First-principles data

## orthorhombic N4 V1 Zr3 [Cmmm], keeping the HfZr₃N₄ lattice
PBE results
density of states within about 0.2 eV of the Fermi energy: 0.383 states/eV per atom
spin polarisation near the Fermi level: 8.48 %
highest spin moment of any atom: 1.671 Bohr magnetons

## tetragonal Al4 Sr1 [I4/mmm], (100) plane strained biaxially by -0.8%
LDA results
density of states within about 0.2 eV of the Fermi energy: 0.252 states/eV per atom
E(ε) − E(0): 0.924 meV per atom
average in-plane stress (σxx + σyy)/2 (tensile > 0): -0.866 GPa